* In2GaP2As in Imm2, (010) face, slab thickness = 18.3 Å: DFT (r2SCAN) ionisation energy 5.2 eV
* Hf2SSeTe2 in P3m1, P substituting for S, 1 in 4: PBE+D3(BJ) electronic density of states near the Fermi level (within about 0.4 eV) 0.218 states/eV per atom